{"formula": "CoCp2 adsorbed on Si0.5Ge0.5(100), with OH on each dimer's Si and H on its Ge, on alternate sides of the row", "case": "coverage 0.82 per nm², intact", "xc": "HSE06-D3//r2SCAN+rVV10", "remark": "not checked against measurements; one random arrangement of the alloy", "adsorption energy (negative if bound) [eV]": -0.79}